Computed values

compound  space group  system  theory  remark  result
MgTi3Fe2Zn  Cmmm  -  DFT-r2SCAN  the magnetic order is undecided  magnetization M 0.00 Bohr magnetons per atom
Ca5Ag12CdTe12  C2/m  -  HSEsol  -  computed bandgap energy 1.20 eV
Cu2SiS3  Cmc21  -  r2SCAN+rVV10  -  heat of formation -0.55 eV per atom
LaPt  No. 194  -  DFT-r2SCAN  -  cell volume per atom 26.6 Å³/atom
Zn2TiGeO6  No. 146  -  DFT-r2SCAN  -  heat of formation -2.18 eV per atom
In2AlBAs4  No. 82  -  DFT-HSE06  -  magnetization M 0.00 Bohr magnetons per atom
LiScTi2O6  R3  -  DFT-HSE06  -  computed direct band gap 5.28 eV
LiCuO2(121)  No. 14  -  r2SCAN+U+rVV10  -  surface energy 1.23 J/m²
MgInO(PO4)  No. 2  hydrogen in an interstitial position (H_{i})  the study of a defect in DD-RSH-CAM (with r2SCAN+rVV10's lattice and size correction)  -  DD-RSH-CAM donor ionization energy of interstitial hydrogen (level below E_C) 1.19 eV; DD-RSH-CAM acceptor ionisation energy of the defect, measured from the valence band edge 6.17 eV; depth of the deepest CTL from the closest band edge (DD-RSH-CAM functional) 1.19 eV; H⁺ interstitial formation energy for E_F at the top of the valence band (DD-RSH-CAM, chemical potential set by H2 gas) -4.05 eV
Fe2P-type CoNiP  -  -  DFT-r2SCAN  -  compression modulus 237 GPa
Y4ZrNi25  Cmmm  -  DFT-r2SCAN  -  average formation energy E_f for a vacancy set 1.43 eV
VSbO5(100)  No. 15  -  DFT-r2SCAN  -  IP 8.62 eV
Mg2AsN3  No. 36  -  r2SCANh  -  magnetization M 0.00 Bohr magnetons per atom
Ba2ScInTe5  No. 36  -  DFT-HSE06  -  computed bandgap energy 1.50 eV
KAlTe2  I4/mcm  -  r2SCAN+rVV10  -  crystallographic density D_x 4.21 g/cm³; formation energy with respect to competing phases -84 meV atom⁻¹; cohesive energy per atom 3.37 eV per atom
Fe8CuGa(001)  No. 123  slab: large  DFT-r2SCAN  -  adsorption energy E_ads of H at the r2SCAN level -0.43 eV; adsorption energy E_ads of N at the r2SCAN level -1.46 eV; hydrogen adsorption energy minus nitrogen adsorption energy with the r2SCAN meta-GGA functional 1.03 eV